DFT results

| Crystal | System | Functional | Remark | Result |
|---|---|---|---|---|
| OH/NH-terminated β-Si3N4(0001) (6.0 OH/nm², 6.0 NH/nm²) | etch step (*N)2(*NH)Si(OH) + HF(g) + HF(g) → (*N)2(*NH)SiF + HF(g) + H2O(g) (HF replacing OH, with a second HF as the proton's relay), 1.50 nm² slab model | r²SCAN+rVV10 | the surface is metastable, as it has a lower form | change in the cell's outward dipole (after the step, with any gaseous product gone, from the surface before the step) 0.04 e Å |
| (2×1)-reconstructed Si0.5Ge0.5(100) surface with each dimer atom terminated by one hydrogen atom | etch step (*Si)SiH3 + H(g) → *Si• + SiH4(g) (H• breaking the last Si-Si back bond; once the site has reacted with 2 H2), at a site with one Si that starts bonded to H at 1.48, H at 1.49, H at 1.49 and Si at 2.35 Å, whose 2.35 Å bond breaks, 1.22 nm² cell | r²SCAN+rVV10 | may include the relief of strain in an etched pit; one random arrangement of the alloy | change in the cell's outward dipole (after the step, with any gaseous product gone, from the surface before the step) 0.02 e Å |
| Si(111), with one H on each top Si atom | etch step (*Si)GeH2F + H(g) → *Si• + GeH3F(g) (H• breaking the last Ge-Si back bond, from the Ge side), 1.15 nm² cell | r²SCAN+rVV10 | - | change in the cell's outward dipole (after the step, with any gaseous product gone, from the surface before the step) 0.12 e Å |
| H-terminated Ge(111) (one H per surface Ge atom) | etch step (*Ge)3GeF + HCl(g) → (*Ge)2GeClF + *GeH (HCl breaking the Ge-Ge back bond), 1.25 nm² slab model | r²SCAN+rVV10 | - | change in the cell's outward dipole (at the transition state, from the surface before the step) -0.08 e Å; Hirshfeld charge of the reacting Cl atom (at the transition state) -0.07 e; Hirshfeld charge of the reacting H atom (at the transition state) -0.01 e; change in the cell's outward dipole (with the products adsorbed, from the surface before the step) -0.10 e Å |
| (101)-oriented α-cristobalite SiO2 with 4.9 single surface silanol groups per square nanometer | etch step (*NH)(*O)2SiF + H2O(g) → (*NH)(*O)SiF(OH) + *OH (H2O breaking the Si-O back bond; NH in place of one of the site's O neighbours), 1.63 nm² slab model | r²SCAN+rVV10 | - | change in the cell's outward dipole (with the products adsorbed, from the surface before the step) 0.10 e Å |